Simulation summary

Compound & Method & Remark & Result \\
\hline
the reaction C2H5* + O* → C2H4* + OH* on Mo(111) & harmonic transition-state theory on r2SCAN+rVV10//rev-vdW-DF2 & the same calculation in rev-vdW-DF2 missed its lab check on barriers & log10 of the forward rate coefficient in s⁻¹ per surface site at 200 °C, for unit coverages of the reactants 2.6; log10 of the forward rate coefficient in s⁻¹ per surface site at 300 °C, for unit coverages of the reactants 4.4; log10 of the forward rate coefficient in s⁻¹ per surface site at 400 °C, for unit coverages of the reactants 5.6; log10(k_rev/s⁻¹) at 300 °C, per site at unit coverages 6.5 \\
the reaction O2* → 2 O* on Rh(111) & harmonic transition-state theory on rev-vdW-DF2 & this method missed its lab check on barriers & log10 of the forward rate coefficient in s⁻¹ at 200 °C 12.3; log10 of the forward rate coefficient in s⁻¹ at 300 °C 12.4; log10 of the forward rate coefficient in s⁻¹ at 400 °C 12.5; log10(k_rev/s⁻¹) at 300 °C, per site at unit coverages -11.0; log10 of the reaction probability per incident gas molecule at 300 °C 0.0 \\